According to r²SCAN, MgBeS2 [I-42d] has a r2SCAN-calculated ε_inf of 4.36.

At the r²SCAN level, RbCuHfS3 [Cmcm] shows a r2SCAN-calculated ε_inf of 6.50.

At the r²SCAN level, Al2MgN4Si [Pc] shows a r2SCAN-calculated ε_inf of 4.15.

At the r²SCAN level, AgCuHgI6Zn [C2] shows a r2SCAN-calculated ε_inf of 5.21.

According to r²SCAN, BiLa3O7 [Cmcm] has a r2SCAN-calculated ε_inf of 4.59.

According to r²SCAN, As3In4P [Pmm2] has a r2SCAN-calculated ε_inf of 12.07.

According to r²SCAN, BaSbSe2F [P21] has a r2SCAN-calculated ε_inf of 5.94.

At the r²SCAN level, O6RbTaTe [Imma] shows a r2SCAN-calculated ε_inf of 3.74.

At the r²SCAN level, K3Ta3O6(BO3)2 [P-62m] shows a r2SCAN-calculated ε_inf of 3.87.

At the r²SCAN level, orthorhombic iron disilicide shows a r2SCAN-calculated ε_inf of 21.00. Measurements on FeSi2 (Cmce) find an electronic permittivity of 31.4.

At the r²SCAN level, AuIn11Rb8 [P63/m] shows a r2SCAN-calculated ε_inf of 9.78.

At the r²SCAN level, B4F34GeMg3Sb4 [R3] shows a r2SCAN-calculated ε_inf of 2.22.